Computed values

MgAl2Te4 (I-4), neutral Al vacancy, Al-rich by r2SCAN+rVV10 → formation energy 3.06 eV
Bi2SeS2 (Pnma), neutral bismuth vacancy defect (v_Bi), Bi-rich by r2SCAN+rVV10 → formation energy 2.97 eV
BiAsTeSe2 (R3m), neutral arsenic vacancy defect (v_As), As-rich by r2SCAN+rVV10 → formation energy 1.39 eV
Gd2W3O12 (Pbcn), neutral oxygen vacancy defect (v_O), O-rich by DFT-r2SCAN → formation energy 5.44 eV
Al2VO5 (Cmcm), neutral aluminum vacancy defect (Va_Al), Al-rich by DFT-r2SCAN → formation energy 7.12 eV
TlGe3SbTe5 (R3m), neutral tellurium vacancy defect (v_Te), Te-rich by r2SCAN+rVV10 → formation energy 1.45 eV
MgS (F-43m), neutral S vacancy, S-rich by DFT-r2SCAN → formation energy 4.79 eV
alpha'-Sr2SiO4, neutral silicon vacancy defect (v_Si), Si-rich by DFT-r2SCAN → formation energy 13.34 eV
Ba3RhZn3 (C2/m), neutral zinc vacancy defect (v_Zn), Zn-rich by DFT-r2SCAN → formation energy 0.48 eV
Rb2HgSnTe4 (I-42m), neutral Hg vacancy, Hg-rich by r2SCAN+rVV10 → formation energy 1.95 eV
Zr4GaC3 (P63/mmc), neutral carbon vacancy defect (v_C), C-rich by DFT-r2SCAN → formation energy 2.27 eV
Dy2MgTiO6 (P21/c), neutral O vacancy, O-rich by DFT-r2SCAN → formation energy 6.72 eV